Computed values

| crystal | symmetry | system | functional | result |
|---|---|---|---|---|
| Zr2Ti3VO2 (zirconium titanium vanadium oxide) | Imm2 | -3.6% uniaxial strain along [010] | r2SCAN | distance from Zr to its farthest first-shell neighbor 2.326 Å; average strain perpendicular to the loading direction 0.818 % |
| ZrW2S5Se | Cm | at 3 GPa | r²SCAN+rVV10 | distance from Zr to its farthest first-shell neighbor 2.646 Å; relative change in volume ΔV/V_0 -6.147 % |